Crystal; Symmetry; Method; Remark; E_f [eV/atom]
Al2Th2C3; Pnnm, #58; optB86b-vdW; doubtful: it includes the strain energy of another functional's geometry; -0.5
Pt4BaSi4; I4/m, #87; MACE-MPA-0 (machine-learned potential); -; -0.9
SrBaNa2B2O6; Cm, #8; SevenNet-l3i5 (machine-learned potential); -; -2.5
Sc6Sn2N; Fm-3m; DFT (PBEsol); -; -0.9
Sr2TiSnO6; Fm-3m; hybrid DFT (HSE06); -; -2.8
VTiGe; Pnma, #62; DFT (r2SCAN); -; -0.6
SnTiCd2Cu4Se4Te4; Amm2, #38; DFT (LDA); doubtful: it includes the strain energy of another functional's geometry; -0.3
ZnHg4Se2Te3; R3m, #160; DFT (PBEsol); -; -0.2
SnMoSe4; Cm; mBEEF; doubtful: it includes the strain energy of another functional's geometry; -0.1
Ru4NiAl2Ge3; Cm; DFT (PBEsol); -; -0.4
Cr2TiTe6; C2/m, #12; OFR2; doubtful: it includes the strain energy of another functional's geometry; -0.4
Ag2CuNi4Co5; Cm, #8; DFT (PBEsol); -; 0.2
ZnCuTi4; P4/mmm, #123; DFT (PBEsol); -; -0.1
Sn2Ta; P6422, #181; r2SCAN+SOC; -; 0.1
Ti2NbSe6; C2/m, #12; optB88-vdW; doubtful: it includes the strain energy of another functional's geometry; -1.1
HgZn2Te3; I-4m2; DFT (r2SCAN); -; -0.4